Computed values

Compound, Case, Functional, Remark, Result
bare Ir(111) slab, "Cl atom (in Cl5W; bonded to W, and to Ir of the surface; one of 4 alike) of reacted WCl6 (split into Cl5W (on Ir) and Cl (on Ir)), coverage 0.98 × 10¹⁴ cm⁻²", PBEsol ΔSCF on r2SCAN+rVV10 geometries, "its lab check passed, but had no case like this; other products may be lower", "Cl 2p3/2 BE (vs. EF, one-point calibration to experiment) 198.38 eV"
clean a-InGaZnO4 slab, "Cl atom (bonded to Ta; Cl-Ta 2.32 Å) of intact adsorbed TaCl5, coverage 0.86 × 10¹⁴ cm⁻²", PBEsol ΔSCF on r2SCAN+rVV10 geometries, "its lab check passed, but had no case like this; one small patch, and a learned potential made the glass; partly dissociated, with a bond stretched by over 18%; a bond of the surface opens", Cl 2p3/2 XPS binding energy referred to the vacuum level of the surface before adsorption and calibrated to a single measured peak 204.49 eV
"chlorinated monoclinic HfO2(-111), with 2.3 terminal Cl and 6.9 bridging Cl per nm²", surface Cl atom (bonded to 3 Hf; 1.0 Å below the surface's top heavy atom; one of 3 alike), r2SCAN ΔSCF on r2SCAN+rVV10 geometries, "its lab check passed, but had no case like this", "Cl 2p3/2 BE (vs. E_vac, one-point calibration to experiment) 206.14 eV"
Ru(0001) slab with an ordered (2×2) overlayer of O adatoms in threefold hcp positions (¼ monolayer), "Cl atom (in ClMoO2; bonded to Mo, and to Ru of the surface) of the adsorbed product of the step MoO2Cl2 → MoO2Cl* + Cl*, coverage 0.99 × 10¹⁴ cm⁻²", RPBE ΔSCF on r2SCAN+rVV10 geometries, "its lab check passed, but had no case like this; the product may have lower forms", "Cl 2p3/2 BE (vs. EF, one-point calibration to experiment) 198.86 eV"
Mo(110)-(2×1) with 0.5 ML of O in threefold hollow sites, "Cl atom (bonded to 3 Mo of the surface) of reacted SiCl4 (split into Cl3Si (on O) and Cl (on Mo)), coverage 0.89 × 10¹⁴ cm⁻²", PBEsol ΔSCF on r2SCAN+rVV10 geometries, "its lab check passed, but had no case like this; other products may be lower", "Cl 2p3/2 BE (vs. EF, one-point calibration to experiment) 199.19 eV"
α-quartz SiO2(0001) with a geminal silanol density of 9.7 nm⁻², "Cl atom (bonded to Al; one of 3 alike) of intact adsorbed AlCl3, coverage 0.70 × 10¹⁴ cm⁻²", HSE06 ΔSCF on r2SCAN+rVV10 geometries, "its lab check passed, but had no case like this", Cl 2p3/2 XPS binding energy referred to the vacuum level of the surface before adsorption and calibrated to a single measured peak 204.74 eV